Simulation summary

monoclinic hafnium(IV) oxide [P2<sub>1</sub>/c], Cu–Sc complex (Cu<sub>i</sub>–Sc<sub>Hf</sub>), lowest-energy configuration for each charge state; HSE06 hybrid DFT (remark: the supercell may bias an open shell's anisotropy; not checked against measurements); transition level above the valence band top at a hydrostatic volume change of -1.5% (+1/0) 2.834 eV; transition level above the valence band top at a hydrostatic volume change of +1.5% (+1/0) 2.842 eV; transition level above the valence band top at -2% biaxial strain in the (001) plane (+1/0) 2.799 eV; transition level above the valence band top at +2% biaxial strain in the (001) plane (+1/0) 2.860 eV; transition level above the valence band top at -1% strain under uniaxial stress along [100] (+1/0) 2.832 eV; transition level above the valence band top at +1% strain under uniaxial stress along [100] (+1/0) 2.844 eV